| compound | system | functional | remark | result |
|---|---|---|---|---|
| (101)-oriented alpha-cristobalite SiO₂ with 4.9 Q3 Si-OH surface sites per nm² | band of the Hf-N stretch of N bonded to two C and Hf (mixed with the rock of CH3 bonded to N; one mode per cell) at the reacting site after the step O-Hf(C5H5)(NMe2)2* → O-HfH(C5H5)(NMe2)* + MeN=CH2 (earlier: HfCp(NMe2)3 binds at O-H and loses NMe2 as HNMe2), cell area 1.6 nm² | rev-vdW-DF2 | the product may have lower forms | bond length averaged over the stretching bonds 2.013 angstrom |
| amorphous phase of InGaZnO₄ (3 K/ps quench) | O atom (bonded to 2 In and 2 Zn; 3.05 Å from the defect) at an O vacancy holding one H (charge +1; as H on metal; the missing O was bonded to 2 In and 1 Ga; nearest metals Ga at 1.8 Å, In at 2.0 Å, In at 2.4 Å, Zn at 3.2 Å and Zn at 3.3 Å) | DFT-r2SCAN | not checked against measurements; a learned potential made the glass; without the cell's charged background, about 0.2 eV higher per unit of positive charge; with the core hole its sign may differ | initial-state O 1s core-level binding energy shift relative to the O average in the defect-free film 0.45 eV; ΔE_B(O 1s, initial state) with respect to the same site in the defect-free cell 0.09 eV |